compound & symmetry & case & functional & energy of fluorine adsorption with the regularized-restored SCAN (r²SCAN) functional [eV] \\
\hline
HfNTiZn(0 1 0) surface & Cmcm & slab: large & r²SCAN & -1.603 \\
Zr8C3O2 & C2/m & (100) surface & r²SCAN & -3.269 \\